formula	system	theory	remark	result
non-crystalline In–Ga–Zn oxide with [In]:[Ga]:[Zn] = 10:1:1	O atom (bonded to 4 In; 2.92 Å from the defect) at an O vacancy holding one H (charge +1; as H on metal; the missing O was bonded to 3 In and 1 Ga; nearest metals Ga at 1.9 Å, In at 2.3 Å, In at 2.5 Å, In at 2.8 Å and In at 3.5 Å)	LAK on r²SCAN geometries	such values missed their lab check; a learned potential made the glass	oxygen-17 quadrupolar coupling C_Q 2.13 MHz
non-crystalline In–Ga–Zn oxide with [In]:[Ga]:[Zn] = 2:1:2	O atom (bonded to 2 In and 1 Zn; to 2 In, 1 Ga and 1 Zn without the defect; 3.52 Å from the defect) at interstitial H (charge +1; as a hydroxyl; nearest metals In at 2.6 Å, In at 2.7 Å, Ga at 2.7 Å, In at 2.8 Å and In at 3.0 Å)	LAK on r²SCAN geometries	such values missed their lab check; a learned potential made the glass	oxygen-17 quadrupolar coupling C_Q 3.43 MHz
non-crystalline In–Ga–Zn oxide with [In]:[Ga]:[Zn] = 3:2:1	O atom (bonded to 3 In and 1 Zn; to 3 In and 2 Zn without the defect; 1.50 Å from the defect) at an O vacancy (charge +2; the missing O was bonded to 2 In, 1 Ga and 1 Zn; nearest metals Ga at 2.0 Å, In at 2.1 Å, Zn at 2.2 Å, In at 2.2 Å and In at 3.4 Å)	LAK on r²SCAN geometries	such values missed their lab check; a learned potential made the glass; the sign means little, as η is near 1	oxygen-17 quadrupolar coupling C_Q -2.58 MHz
amorphous Ga-Zn mixed oxide with a molar Ga-to-Zn ratio of 1:2	O atom (bonded to 2 Ga and 2 Zn; 2.65 Å from the defect) at an O vacancy with one H 2.1 Å away (charge +1; as H on metal; the missing O was bonded to 3 Ga; the metals nearest to the vacant site are Ga at 1.9 Å, Ga at 2.2 Å, Ga at 2.4 Å, Zn at 2.6 Å and Zn at 2.7 Å)	DFT (r2SCAN)	such values missed their lab check; a learned potential made the glass	oxygen-17 quadrupolar coupling C_Q -2.29 MHz; asymmetry ηQ of the quadrupole coupling tensor 0.52
amorphous Ga-Zn mixed oxide with a molar Ga-to-Zn ratio of 5:1	O atom (bonded to 2 Ga and 1 Zn; 2.68 Å from the defect) at an O vacancy holding two H (charge 0; as two H on metals; the missing O was bonded to 3 Ga; nearest metals Ga at 1.7 Å, Ga at 1.9 Å, Ga at 2.3 Å, Ga at 3.3 Å and Ga at 3.4 Å)	LAK on r²SCAN geometries	such values missed their lab check; a learned potential made the glass	oxygen-17 quadrupolar coupling C_Q 5.13 MHz
amorphous Ga-Zn mixed oxide with a molar Ga-to-Zn ratio of 1:1	O atom (bonded to 1 Ga and 3 Zn; 4.00 Å from the defect) at an O vacancy (charge +2; the missing O was bonded to 2 Ga and 2 Zn; nearest metals Ga at 2.2 Å, Zn at 2.4 Å, Zn at 2.5 Å, Ga at 2.6 Å and Ga at 3.2 Å)	HSE06 on r²SCAN geometries	such values missed their lab check; a learned potential made the glass	oxygen-17 quadrupolar coupling C_Q 2.75 MHz
amorphous In-Zn mixed oxide with a molar In-to-Zn ratio of 5:1	O atom (bonded to 4 In; to 3 In without the defect; 2.77 Å from the defect) at an O vacancy holding one H (charge +1; as H on metal; the missing O was bonded to 3 In; nearest metals In at 2.0 Å, In at 2.0 Å, In at 2.2 Å, Zn at 3.3 Å and In at 3.6 Å)	LAK on r²SCAN geometries	such values missed their lab check; a learned potential made the glass; the sign means little, as η is near 1	oxygen-17 quadrupolar coupling C_Q 2.15 MHz
non-crystalline In–Ga–Zn oxide with [In]:[Ga]:[Zn] = 1:3:6	O atom (of a hydroxyl; neighbours Zn at 1.99 Å (which has 4 O), Zn at 2.01 Å (4 O), Zn at 2.04 Å (4 O); H at 0.971 Å; 0.97 Å from the defect) at interstitial H (charge +1; as a hydroxyl; nearest metals Zn at 2.5 Å, Zn at 2.5 Å, Zn at 2.6 Å, Ga at 3.1 Å and In at 3.6 Å)	HSE06 on r²SCAN geometries	such values missed their lab check; a learned potential made the glass; includes a lasting rearrangement of the glass	oxygen-17 quadrupolar coupling C_Q -6.50 MHz; asymmetry ηQ of the quadrupole coupling tensor 0.32
non-crystalline In–Ga–Zn oxide with [In]:[Ga]:[Zn] = 1:4:1	O atom (bonded to 2 In, 1 Ga and 1 Zn at 2.00 to 2.13 Å), defect-free, melt-quenched sample 8	HSE06 on r²SCAN geometries	such values missed their lab check; a learned potential made the glass	oxygen-17 quadrupolar coupling C_Q 1.71 MHz
amorphous Ga₂O₃ (a-Ga₂O₃)	O atom (bonded to 3 Ga; 2.67 Å from the defect) at an O vacancy with one H 2.6 Å away (charge -1; as H on metal; the missing O was bonded to 4 Ga; the metals nearest to the vacant site are Ga at 1.5 Å, Ga at 1.8 Å, Ga at 2.3 Å, Ga at 2.3 Å and Ga at 3.3 Å)	LAK on r²SCAN geometries	such values missed their lab check; a learned potential made the glass; metals trap two of the electrons	oxygen-17 quadrupolar coupling C_Q 5.91 MHz
non-crystalline In–Ga–Zn oxide with [In]:[Ga]:[Zn] = 2:1:1	O atom (bonded to 1 In, 2 Ga and 1 Zn at 1.85 to 2.29 Å), defect-free, melt-quenched sample 8	DFT (r2SCAN)	such values missed their lab check; a learned potential made the glass	oxygen-17 quadrupolar coupling C_Q -3.10 MHz; asymmetry ηQ of the quadrupole coupling tensor 0.80
amorphous In-Ga oxide (In:Ga = 2:1)	O atom (bonded to 1 In and 2 Ga; 2.87 Å from the defect) at an O vacancy holding two H (charge +2; as one H on metal and a hydroxyl; the missing O was bonded to 2 In and 2 Ga; nearest metals Ga at 1.9 Å, In at 2.2 Å, In at 2.3 Å, Ga at 3.3 Å and Ga at 3.5 Å)	HSE06 on r²SCAN geometries	such values missed their lab check; a learned potential made the glass	oxygen-17 quadrupolar coupling C_Q 5.40 MHz